First-principles data

At the PBE+U level, Sr3ScCoO6 (R-3c) shows a total magnetic moment per atom of 0.00 μB/atom. At the DFT (PBE) level, LaFeNi8Ge4 (Fmm2) shows a total magnetic moment per atom of 0.16 μB/atom. According to DFT (PBEsol), EuSnN2 (P3m1) (+0.8% biaxial strain in the (0001) plane) has a total magnetic moment per atom of 1.65 μB/atom. According to PBE+U, SrGd2O4 (Pnma) has a total magnetic moment per atom of 0.00 μB/atom. At the DFT-LDA level, RuFeGa2 (P4/mmm) (P = 6 GPa) (remark: doubtful) shows a total magnetic moment per atom of 0.17 μB/atom. At the DFT (PBE) level, BiVS4 (P-6m2) (collinear AFM, moments changing sign from one (0001) plane to the next) shows a total magnetic moment per atom of 0.00 μB/atom. According to DFT (PBE), ordered FeCuIn0.5Al0.5 (P-6m2) (P = 2.5 GPa) has a total magnetic moment per atom of 0.74 μB/atom. At the WC level, Mn2RhGa (P4/mmm) shows a total magnetic moment per atom of 1.85 μB/atom. At the optB86b-vdW level, Mn3Co3GaPb (P4mm) shows a total magnetic moment per atom of 1.61 μB/atom. At the DFT (PBEsol) level, CsCl-type NiMn (P = 8 GPa) shows a total magnetic moment per atom of 2.13 μB/atom. At the DFT (PBE) level, CuMnSb (I-4m2) (uniaxial [100] strain of -4.5%) shows a total magnetic moment per atom of 0.00 μB/atom. At the r2SCAN meta-GGA level, MnZn2Ta2O8 (C2/c) shows a total magnetic moment per atom of 0.00 μB/atom. When MgMn2O4 (phase not stated) is measured, the saturation moment per atom is 0.029 μB (4.2 K, approximate). At the DFT (PBE) level, MgMn2O4 (Cmc2_1) shows a total magnetic moment per atom of 0.00 μB/atom. According to DFT (PBE), ordered GdGe0.5Si0.5 (Amm2) ((001) in-plane biaxial strain of +1.6%) has a total magnetic moment per atom of 3.62 μB/atom. At the DFT (PBEsol) level, MnRu2Al (I4/mmm) ((001) in-plane biaxial strain of -3%) shows a total magnetic moment per atom of 0.00 μB/atom. According to DFT (PBE), CuAlCr4S8 (F-43m) (+1% biaxial (111) strain at constant perpendicular cell length) has a total magnetic moment per atom of 0.86 μB/atom.